Calculated properties

a Si dangling bond (backed by two O and one Si) with added F near the interface of SiO2 on Si0.75Ge0.25(110) strained to Si (a-SiO2 side of interface 1, d = 1.4 Å) was studied in r²SCAN (remark: one site in one model; shallow levels aren't counted; a lower structure may be missing), where its stable charge across the gap of Si0.75Ge0.25 equals 0.00 e.